According to PBEsol ΔSCF on r²SCAN+rVV10 geometries, a surface Ta atom (bonded to H and 10 Ta, and to N of the adsorbate; 0.1 Å above the adsorbate-free surface's top heavy atom) beside the adsorbed product of the step N2H4 → NHNH2* + H* (N2H4 dissociates at a bond to H) on bare Ta(110) slab (0.81 nm⁻² coverage) (remark: the product may have lower forms) has a Ta 4f7/2 core-level binding energy (CLBE, Fermi-level reference, aligned to one measured peak) of 22.08 eV and an EB(Ta 4f7/2) − EB(substrate Ta 4f7/2) of 0.52 eV.